Formula & Symmetry & Method & Direction-averaged hole mass mh (harmonic mean) [mₑ] \\
\hline
CsKLi4LaAcAs4 & Cm, no. 8 & TASK & 0.480 \\